First-principles data

[r²SCAN] Tb12P3Se10 (P-1): shear modulus = 48 GPa, Young's modulus = 120 GPa